Simulation summary

Task: estimate the r2SCAN hyperfine tensors in a cluster-correlation expansion (single nuclei) result for NV in diamond (charge state −1, cap: Si, back: Si, strain: (0, 0, −1)%, ¹³C abundance: 1%, ²⁹Si abundance: 10%).
Answer: Ramsey time T2* 1.19 µs

Task: estimate the r2SCAN hyperfine tensors in a cluster-correlation expansion (single nuclei) result for 3C-SiC:NV⁻ (0.53% C-13, 3.8% Si-29) at an applied strain of (+2, +2, +2)%.
Answer: Ramsey time T2* 0.632 µs